Calculated properties

compound & space group & case & functional & remark & work function φ [eV] \\
\hline
VCoAs & Pnma, No. 62 & (001)-oriented surface, slab thickness = 6.8 Å & LDA & - & 4.20 \\
Pd$_{7}$AlGe$_{2}$ & I4/mmm, No. 139 & (100)-oriented surface, slab thickness = 6.0 Å & HSE06 & - & 4.70 \\
IrPd5 & P-6m2 & (11-20) surface, 4.1 Å film & LDA & - & 5.03 \\
Sn$_{2}$Te$_{2}$Se & - & phosphorus incorporated on the selenium sublattice (P$_{Se}$) in a sheet, 1 out of 7 & PBEsol & - & 4.82 \\
W$_{4}$Rh$_{5}$Zn & P4/mmm, No. 123 & (101)-oriented surface, slab thickness = 10.9 Å & HSEsol & - & 4.32 \\
FeZn$_{2}$ & I4/mmm, No. 139 & (110)-oriented surface, slab thickness = 3.6 Å & r2SCAN & - & 4.19 \\
BaSr$_{2}$Au$_{6}$ & - & (10-10)-oriented film, film thickness ca. 7 Å, Miller–Bravais indices {11-20} in the hexagonal parent, Pt substitution at the outermost Au positions & PBEsol & - & 4.01 \\
Sr2YCu3O6 & P4/mmm & (101) surface, 3.6 Å film & HSE06 & - & 4.59 \\
HfGaAl & P4/nmm, No. 129 & (001)-oriented surface, slab thickness = 20.9 Å & r2SCAN+D3(BJ)-ATM & - & 4.17 \\
NbCoP & Pnma & (010) surface, 3.6 Å film & vdW-DF-cx & - & 4.17 \\
Heusler HfPd$_{2}$Al & - & (110)-oriented surface, slab thickness = 4.5 Å & MGGAC & - & 4.13 \\
Mg$_{2}$B & C2/m, No. 12 & (100)-oriented surface, slab thickness = 10.8 Å & HSE12s & - & 3.49 \\
InBiS$_{2}$ & - & (100)-oriented film, slab thickness of about 12 Å, surface indexed in the ordered cell & HISS+SOC & doubtful & 4.86 \\
ZrMnPt$_{2}$ & I-4m2, No. 119 & (100)-oriented surface, slab thickness = 3.9 Å & PBEsol & - & 3.39 \\
LuAg4 & I4/m & (110) surface, 9.4 Å film & PBEsol & - & 4.33 \\
Ba2As & Fm-3m & (110) surface, 16.4 Å film & HSE06 & - & 2.38 \\
V$_{4}$ZnGeC$_{2}$ & P-6m2, No. 187 & (11-20)-oriented surface, slab thickness = 4.4 Å & r2SCAN+rVV10 & - & 4.11 \\
Ca$_{2}$Pd$_{2}$Ag & Immm, No. 71 & (100)-oriented surface, slab thickness = 6.7 Å & PBEsol & - & 3.59 \\
Hf$_{2}$TiSe$_{4}$Te$_{2}$ & Cm, No. 8 & two-dimensional crystal, layer count 2 & rVV10 & doubtful & 5.15 \\
Nb$_{5}$Mo$_{4}$ & I4/mmm, No. 139 & (100)-oriented surface, slab thickness = 14.4 Å & PBEsol & - & 3.99 \\
HfSTe & P2$_{1}$/m, No. 11 & two-dimensional crystal, layer count 2 & rev-vdW-DF2 & - & 5.11 \\
Rh$_{5}$Ni$_{4}$ & I4/mmm, No. 139 & (101)-oriented surface, slab thickness = 13.2 Å & HISS & - & 4.48 \\
Sr$_{2}$Ag & I4/mcm, No. 140 & (101)-oriented surface, slab thickness = 15.8 Å & LDA & - & 2.74 \\
Pt$_{3}$Pd$_{2}$ & I4/mmm, No. 139 & (110)-oriented surface, slab thickness = 7.8 Å & r2SCAN & - & 5.40 \\